Sr-Ag-Zn compound Sr3Ag2Zn [P2/m] by r²SCAN+D3(BJ) → density of states N(E) averaged over approximately EF ± 0.4 eV 0.718 states/eV per atom
CdTlP3O6 [R3] by DFT (PBEsol) (remark: without LO-TO splitting) → ω_max(Γ) 1058 cm-1